{"formula": "near-interface Si dangling bond (back bonds: 2 Si, 1 O) in HfSiO4 on Si(001)", "case": "0.7 Å into the Si from interface 1, the upper (001) face of Si against HfSiO4, total charge -1, reaction: Si-H + H in a bond of the channel → bare Si + H2", "xc": "DFT-r2SCAN", "remark": "one path at one site in one model; the bonds that change differ from those named; the H2 is bound to the site; the same calculation in HSE06 missed its lab check", "energy of the transition state relative to the neutral dangling bond alone, H2 in the gas and an electron at the conduction edge of Si [eV]": 0.49, "energy of the final state relative to the neutral dangling bond alone, H2 in the gas and an electron at the conduction edge of Si [eV]": 0.35}